Crystal	Space group	Theory	D(E) averaged from about 0.4 eV below to about 0.4 eV above E_F [states/eV per atom]
Si₁₁C	P-4m2	rev-vdW-DF2	0.061
Y₆BiO₁₂	R-3	AM05	0.587